First-principles data

Q: What does SevenNet-0 (machine-learned potential) give for CsKH₂O₂ (P1, no. 1) (remark: doubtful: the cell and its end members may not have kept one structure)?
A: The ΔE_mix vs. Cmc21 KHO and Cmc21 CsHO is 27.26 meV per atom.